Computed values

- NaTaO3 in its perovskite form, (001) film at +2% biaxial strain, space group P1: r2SCAN+rVV10 (remark: not checked against measurements) ΔE_strain relative to the unstrained structure 47.7 meV per formula unit, in-plane stress (σ_xx + σ_yy)/2 (tensile positive) 6.0 GPa
- Ruddlesden-Popper form of Sr4Zr3O10, (001) film at -2% biaxial strain, space group P21/c: r2SCAN+rVV10 (remark: not checked against measurements; the Ruddlesden-Popper cell can't hold tilts that may lower it) ΔE_strain relative to the unstrained structure 140.3 meV per formula unit, in-plane stress (σ_xx + σ_yy)/2 (tensile positive) -4.4 GPa
- LaLuO3 in its perovskite form, (110) film at 0% biaxial strain, space group P-1: r2SCAN+rVV10 (remark: not checked against measurements) ΔE_strain relative to the unstrained structure 7.7 meV per formula unit, in-plane stress (σ_xx + σ_yy)/2 (tensile positive) -0.1 GPa
- 8-formula-unit SrTiO3 perovskite supercell with 4 Ba substituted for Sr, one quasi-random cell, (110) film clamped to the lattice of SrRuO3, space group Ama2: r2SCAN+rVV10 (remark: not checked against measurements; functionals give different space groups; for one orientation of the dopants) ΔE_strain relative to the unstrained structure 11.8 meV per formula unit, in-plane stress (σ_xx + σ_yy)/2 (tensile positive) -3.3 GPa, in-plane biaxial strain (tensile positive) -1.03 %